ClO⁻ oxidation of the germanium–hydrogen bond of GeH3-H in aqueous medium (3 further explicit waters, etchant at 1 mol/L, one-step oxidation) was studied in r²SCAN-D4/SMD//B3LYP-D4 (remark: this method missed its lab check; B3LYP-D4 and ωB97M-V disagree, so the saddle may be misplaced; only the oxidant's O transfer was searched, and its Cl transfer may be much faster; ωB97M-V's barriers for Ge and SiGe are far above those from measured etch rates), where its largest free energy barrier at 25 °C measured from the reactants or any preceding minimum equals 80.7 kJ mol⁻¹ and its base-10 logarithm of the per-bond Eyring rate in s⁻¹ at 25 °C and an etchant concentration of 1 mol L⁻¹ equals -1.3.

Within HISS, a Bi-on-Al substitution in corundum (Al2O3) (net spin 0 μB at charge +2 and 1 μB at charge +1) is found to have a ΔQ (+2/+1) of 2.63 amu^½ Å and a max. atomic displacement, +2/+1 of 0.16 Å.

Within hybrid DFT (HSE06), interstitial Cu near the interface of amorphous HfO2 on amorphous InGaZn4O7 (1.7 Å into the amorphous InGaZn4O7 from interface 2, bonded to 4 O at charge +3, bonded to 3 O + 2 Zn at charge +1) (remark: one site in one model; one charge is only metastable; the glass itself may hold the carrier; includes a wider rearrangement of the stack; the defect moves or rebonds away from this site; its depth differs with its charge) is found to have a +2/+1 trap level above the valence band edge of amorphous InGaZn4O7 of 2.55 eV, a thermodynamic transition level (+2/+1), energy below the conduction band minimum of amorphous InGaZn4O7 of -0.08 eV, a +2/+1 trap level above the valence band edge of amorphous HfO2 of 2.57 eV and a thermodynamic transition level (+2/+1), energy below the conduction band minimum of amorphous HfO2 of 2.98 eV.

Within hybrid DFT (HSE06), an O-on-C substitution complexed with a N-on-C substitution in 4H-SiC (on the hexagonal site of C and the quasi-cubic site of C, net spin 1 μB at charge 0 and 0 μB at charge -1, in a metastable form at charge -1) (remark: one charge is never the lowest (negative U)) is found to have a ΔQ (0/-1) of 2.48 amu^½ Å and a max. atomic displacement, 0/-1 of 0.29 Å.

A C atom (in C11H18OTi; bonded to 3 C and Ti; one of 5 alike) of the adsorbed product of the step O-H* + O-Ti(C5Me5)(OMe)2* → (O)2Ti(C5Me5)(OMe)* + MeOH (earlier: Ti(C5Me5)(OMe)3 binds at O-H and loses OMe as MeOH) on OH-terminated anatase TiO2(001) (4.7 terminal OH nm⁻²) (coverage 0.78 per nm²) was studied in r²SCAN ΔSCF on r²SCAN+rVV10 geometries (remark: not checked against measurements; the real surface's full reconstruction is left out; the product may have lower forms), where its core-level C 1s binding-energy shift (relative to C bonded to 3 C and Ti in gaseous Ti(C5Me5)(OMe)3) equals 0.30 eV, its initial-state part of the C 1s shift (relative to C bonded to 3 C and Ti in gaseous Ti(C5Me5)(OMe)3) equals 1.26 eV and its final-state (screening) part of the C 1s shift (relative to C bonded to 3 C and Ti in gaseous Ti(C5Me5)(OMe)3) equals -0.96 eV.

Within r²SCAN+rVV10, a single Mg adatom at an A step (with a square microfacet) of Ag(111) (remark: this method missed its lab check on metal adatoms) is found to have an adsorption energy at the step foot, relative to the free atom (negative = bound) of -2.169 eV.

An O atom (bonded to 3 In and 1 Ga; 3.81 Å from the defect) at interstitial H (charge +1; as a hydroxyl; nearest metals Ga at 2.3 Å, In at 2.4 Å, In at 2.6 Å, Ga at 2.7 Å and In at 2.9 Å) in a-In-Ga-O (cation ratio In:Ga = 1:2) was studied in HSE06 on r²SCAN geometries (remark: such values missed their lab check; a learned potential made the glass), where its ¹⁷O NMR quadrupolar coupling parameter C_Q equals 1.36 MHz.

An ordered monolayer of the phosphonic acid C6H6F9O3P (R-PO(OH)2 → RPO3H* + ½ H2, R = 1H,1H,2H,2H-perfluorohexyl) on (100) face of bare copper (2.63 molecules per nm², 1 per cell) was studied in rev-vdW-DF2 (remark: this kind of calculation missed its lab check; such tilts were far too large), where its chain tilt with respect to the substrate normal equals 46 °.

Within PBE0-D4//rev-vdW-DF2, solid Pb(C12H20P)2 (C12H20P has SMILES CC(C)(C)c1ccc(C(C)(C)C)[p-]1) (molecular crystal, space group P21/c, 8 formula units per primitive cell, an ordered model of a disordered crystal) (remark: the same calculation in rev-vdW-DF2 missed its lab check on differences between like compounds) is found to have an E_sub (no ZPE or thermal corrections) of 121.6 kJ mol⁻¹, a sublimation enthalpy at 298 K from the static energy with a −2RT correction of 116.6 kJ mol⁻¹ and a van der Waals (D4) contribution to the static-lattice sublimation energy of 144.6 kJ mol⁻¹.

gaseous InCl2(NMe2) (name: dichloro(dimethylamido)indium) was studied in G0W0@ωB97X-D3(BJ)//ωB97X-D3(BJ) (remark: not checked against measurements), where its IE of occupied level 8, numbered from the top with degenerate levels merged equals 14.2 eV, its IE of occupied level 9, numbered from the top with degenerate levels merged equals 14.4 eV, its IE of occupied level 10, numbered from the top with degenerate levels merged equals 15.5 eV, its IE of occupied level 11, numbered from the top with degenerate levels merged equals 15.8 eV, its IE of occupied level 12, numbered from the top with degenerate levels merged equals 16.5 eV and its IE of occupied level 13, numbered from the top with degenerate levels merged equals 20.3 eV.

cyclo[CCCH2CH2CCHCH2CH]* + O* → cyclo[CCCH2CH2CCCH2CH]* + OH* on Ir(100) was studied in rev-vdW-DF2 (remark: not checked against measurements), where its reaction energy relative to isolated adsorbed species, without coadsorbate interactions equals -0.59 eV.

Within ωB97M-V/SMD//B3LYP-D4, the aqueous cleavage of the Si-Ge bond of SiH2(GeH3)-GeH3 (a cluster model of SiGe) by HF (4 further explicit waters, etchant at 1 mol/L, associative path) (remark: this method missed its lab check; a structure keeps a stray imaginary mode) is found to have a G(INT2) − G(separated reactants) at 25 °C (bond broken, new group on the center) of 92.5 kJ mol⁻¹.

Ru diffusion along the coincidence interface of Rh(111) with Ti-terminated TiN(111) (matched at 16:13 surface cells, rotated by 13.9°, TiN strained by -0.4% and -0.4%) was studied in RPBE (remark: the same calculation in r2SCAN missed its lab check; an idealized interface; metastable, as the host can rebuild around the defect), where its energy of the Ru–vacancy pair on the Rh lattice sites above the Ru ground-state configuration there equals 1.33 eV.

A surface Zn atom (bonded to 3 O, and to N of the adsorbate; 0.1 Å above the adsorbate-free surface's top heavy atom) beside the adsorbed product of the step SiH3* → SiH2* + H* (earlier: SiH3(NiPr2) dissociates at its bond to NiPr2) on bare wurtzite ZnO(10-10) surface (coverage 0.75 per nm²) was studied in PBEsol ΔSCF on r²SCAN+rVV10 geometries (remark: its lab check passed, but had no case like this; its calibration, in a metal, may not carry over; the product may have lower forms), where its Zn 2p3/2 binding energy (referenced to the vacuum level of the adsorbate-free surface, calibrated to one measured line) equals 1025.94 eV.

a polar o-phase (Pca21) ZrO2 (100) film with 6 layers of metal ions and vacuum on both sides (polar axis c, 1×2 cell, bare, doped with 1 Y for Zr and 1 interstitial H per 51 Å² cell, dopants in the second cation layer) was studied in one-shot HSE06 on r²SCAN+rVV10 orbitals and geometries (remark: not checked against measurements; the doped film is only metastable; includes a move of the H to the surface; the k-mesh can miss a band edge), where its dopant-side surface ionization potential equals 6.96 eV, its IE (face away from the dopants) equals 8.35 eV, its EA (surface nearest the dopants) equals 2.39 eV, its EEA at the face opposite the dopant side equals 3.78 eV and its theoretical bandgap (counting any surface states) equals 4.57 eV.

the wet-etch step in which aqueous H2O2 breaks the Y-O bond of the Y2O3 cluster model Y(OH)2(H2O)-OY(OH)2(H2O) while keeping its own O-O bond (3 further explicit waters, etchant at 1 mol/L, a path on which the metal first binds the new group) was studied in r²SCAN-D4/SMD//B3LYP-D4 (remark: this method missed its lab check; the change with temperature is unreliable; the metal has fewer neighbors than in many solids, so may react far more easily than its film; the metal may hold too few waters; ωB97M-V's barriers on metals are below measured ones; forms with a further bridge, which can be much lower, were left out), where its base-10 logarithm of the per-bond Eyring rate in s⁻¹ at 80 °C and an etchant concentration of 1 mol L⁻¹ equals 6.2.

initially clean Al(100) after adsorption of 0.8 Br atoms per nm² (1.27 nm² cell) was studied in r²SCAN+rVV10, where its number of cleaved back bonds in the supercell equals 0.

Within r²SCAN+rVV10//rev-vdW-DF2, the reaction Cu(acac)* → Cu(CH3C(O)CHC(CH2)O)* + H* on Al/Cu-terminated η2-CuAl(001) (axes b < c < a) (acac: acetylacetonate) (remark: this method puts whole depositions too far uphill) is found to have a reaction energy relative to isolated adsorbed species, without coadsorbate interactions of -0.32 eV.

An N atom (bonded to 1 Ge at 1.78 Å and 3 Ga at 2.04 to 2.06 Å; bonded to the added Ge; 1.3 Å into the GaN from the interface at the Ga face (0001) of GaN) at a Ga dangling bond (backed by three N) with Ge in place of the Ga (charge +2; 1.2 Å into the GaN from the interface at the Ga face (0001) of GaN) in a stack of slab of GaN with SiO2-covered polar faces was studied in r²SCAN ΔSCF on HSE06 geometries (remark: atoms' shifts narrowly missed their lab check; one small model of the interface), where its N 1s CLS vs. the same atom with the defect absent equals 1.97 eV.

Within r²SCAN with HSE06 band edges, K on Zr's site in PbZrO3 (Pbam) (remark: the host's gap is unsure; the carriers probably lie mostly on the host's atoms) is found to have a trap level Et − Ev (3+/1+) of 0.66 eV and a trap depth Ec − Et (3+/1+) of 3.20 eV.

An O atom (bonded to 3 Ga; 2.75 Å from the defect) at interstitial H (charge +1; as a hydroxyl; nearest metals Ga at 2.3 Å, Ga at 2.4 Å, Ga at 2.7 Å, Ga at 2.7 Å and Ga at 3.0 Å) in Ga2O3 with an amorphous structure was studied in DFT (r2SCAN) (remark: such values missed their lab check; a learned potential made the glass), where its ¹⁷O NMR quadrupolar coupling parameter C_Q equals 4.24 MHz and its electric field gradient asymmetry parameter equals 0.06.

Within rev-vdW-DF2, SiCl4 adsorbed on Si-terminated ZrSi2(021) (axes c < a < b) is found to have an intramolecular Cl–Si bond length of the adsorbed species of 2.04 Å.

LiRh3 (Imm2, #44) was studied in TASK (remark: not checked against measurements), where its ballistic conductance per unit area across the (001) plane equals 1.06 ×10¹⁵ S/m², its ballistic conductance per unit area across the (100) plane equals 1.40 ×10¹⁵ S/m², its ballistic conductance per unit area across the (010) plane equals 0.793 ×10¹⁵ S/m², its ballistic conductance per unit area across the (110) plane equals 1.39 ×10¹⁵ S/m², its ballistic conductance per unit area across the (101) plane equals 1.33 ×10¹⁵ S/m² and its ballistic conductance per unit area across the (011) plane equals 1.04 ×10¹⁵ S/m².

An ordered monolayer of the phosphonic acid C8H19O3P (R-PO(OH)2 → RPO3H* + ½ H2, R = octyl) on (10-10) face of bare ruthenium (4.36 molecules per nm², 1 per cell) was studied in rev-vdW-DF2 (remark: not checked against measurements), where its monolayer formation energy per molecule from the uncoated substrate and the vapor (negative values favorable) equals -2.97 eV, its areal reaction energy ΔE/A (uncoated surface and gas as reference, ΔE < 0 favorable) equals -13.0 eV/nm² and its work function of the bare surface equals 5.04 eV.

Within PBEsol ΔSCF on r²SCAN geometries, a Mg-on-Ga substitution complexed with an Al-on-Ga substitution in GaN (charge -1, atom: N with 1 Al at 1.85 Å, 2 Ga at 1.91 to 1.92 Å and 1 Mg at 2.04 Å, 1.9 Å from the defect) (remark: such values missed their lab check) is found to have a N 1s core-level shift relative to the perfect crystal of -1.13 eV.

Within detailed balance with unit sticking on r²SCAN+rVV10//rev-vdW-DF2, SiBr3CH3(ads) on Mo5Si3(110) with Si termination (remark: the same calculation in rev-vdW-DF2 missed its lab check on binding energies; an adsorbed state has a lower form, perhaps behind a barrier) is found to have a desorption rate constant at 200 °C, log10(k/s⁻¹) of 12.0, a desorption rate constant at 300 °C, log10(k/s⁻¹) of 12.7 and a desorption rate constant at 400 °C, log10(k/s⁻¹) of 13.3.

an adatom of F on free-standing monolayer WSe2 (2H) under 2% biaxial compression was studied in dielectric-dependent range-separated hybrid r²SCAN (remark: such values missed their lab check), where its trap level Et − Ev (1+/0) equals 0.24 eV, its donor ionization energy (1+/0) equals 2.42 eV, its (+1/0) charge transition level relative to the vacuum level equals -5.46 eV, its acceptor ionization energy (0/1-) equals 0.94 eV, its trap depth Ec − Et (0/1-) equals 1.73 eV and its (0/-1) charge transition level relative to the vacuum level equals -4.76 eV.

a shorted capacitor of wurtzite ZnO (0001) between Hf(0001) electrodes (8 cation planes thick, hcp Hf strained to fit the film, single domain, at the interface that the polarization points away from) was studied in r²SCAN+rVV10 (remark: not checked against measurements; an interface reacted), where its number of contacts per unit area between film O and electrode Hf atoms equals 33.3 per nm², its minimum O(film)–Hf(electrode) interatomic distance d_min equals 2.04 Å and its average O(film)–Hf(electrode) bond length equals 2.05 Å.

The reaction Ga(CH3)3(g) → Ga(CH3)2* + CH3* (dissociative adsorption; Ga(CH3)2 goes to the P atom and CH3 to the Ga atom) at two bonded surface atoms (bare Ga and bare P) on adsorbate-free In0.5Ga0.5P(110) (1.36 nm² cell) was studied in RPBE//r²SCAN+rVV10 (remark: not checked against measurements; one random arrangement of the alloy), where its binding energy before reaction (negative if bound) equals 0.05 eV.

Within DD-r²SCAN, N on As's site next to a vacancy of As in zinc-blende GaAs (F-43m) (net spin 1 μB at charge 0 and 0 μB at charge -1, in a metastable form at charge 0) (remark: one charge is never the lowest (negative U); one vibration describes it poorly; from an extrapolated curve; such values missed their lab check) is found to have a Huang–Rhys factor in charge state 0, starting from the geometry of charge state -1 of 55.

Within r²SCAN+rVV10, a loss peak (mostly the antisymmetric deformation of CH3 bonded to Si) in the infrared difference spectrum (after less before, reacting groups only, field normal to the surface, 20 cm-1 line width) of the step O-SiMe3* + AlCl3 → O-AlCl2* + SiMe3Cl (earlier: SiMe3(NMe2) binds at O-H and loses NMe2 as HNMe2) on low-cristobalite SiO2(101) (single-silanol coverage: 4.9 nm⁻²) (1.6 nm² cell) (remark: not checked against measurements; the product may have lower forms) is found to have a per-cell reduction in infrared intensity IIR, from peak height as a single-line equivalent of 7.8 km/mol.

Within RPBE at r²SCAN's lattice, a H interstitial defect complexed with a Sr-on-La substitution in A-La2O3 (charge 0, C1 symmetry, local vibrational mode: the highest of 3, mainly a stretch of O-H) (remark: rough, as the stretch pulls hard on its neighbours) is found to have a harmonic vibrational wavenumber of 3403 1/cm.